Simulation summary

Formula; System; Theory; Remark; ²H NMR quadrupolar coupling parameter C_Q [MHz]; η (EFG)
low-density amorphous InGaZnO4 (5.24 g/cm³); "H atom (neighbours In at 1.79 Å (which has 4 O), Zn at 2.22 Å (4 O), In at 2.27 Å (5 O); nearest O at 2.59 and 2.74 Å) at an O vacancy holding two H (charge +2; as one H on metal and a hydroxyl; the missing O was bonded to 2 In and 2 Zn; nearest metals In at 2.0 Å, In at 2.2 Å, Zn at 2.2 Å, Zn at 2.3 Å and Ga at 3.4 Å)"; LAK on r2SCAN geometries; "such values missed their lab check, which had only other elements; a learned potential made the glass"; 0.052; 0.24